Within SCAN+rVV10, a (101) slab of cristobalite-type germanium oxide (space group P4_12_12) (12.3 Å film) (remark: doubtful: it includes the strain energy of another functional's geometry) is found to have a specific surface energy of 0.71 J m-2. A (100) slab of Ga2Pd2Ba3 (space group Immm) (4.3 Å film) was studied in r2SCAN+SOC (remark: doubtful: it includes the strain energy of another functional's geometry), where its specific surface energy equals 0.58 J m-2. The (001) surface of ScPtIn2 (space group Cmcm) (7.6 Å film) was studied in r²SCAN, where its specific surface energy equals 1.28 J m-2. Within r2SCAN+SOC, a (101) slab of In4AgAu (space group P4/mmm) (3.8 Å film) is found to have a specific surface energy of 0.57 J m-2. A (100) slab of CuIrZr (space group Cmcm) (8.4 Å film) was studied in HSE03 (remark: doubtful: it includes the strain energy of another functional's geometry), where its specific surface energy equals 2.02 J m-2. A (100) slab of Al4Ti2Y (space group I4/mmm) (6.8 Å film) was studied in PET-OMat-S (machine-learned potential), where its specific surface energy equals 1.64 J m-2. Within r²SCAN, a (010) slab of AlRu3Sc2 (space group Cmmm) (19.7 Å film) is found to have a specific surface energy of 2.05 J m-2. Within r²SCAN, a (11-20) slab of hexagonal perovskite rubidium cobalt trichloride (space group P6_3/mmc) (10.4 Å film) is found to have a specific surface energy of 0.18 J m-2.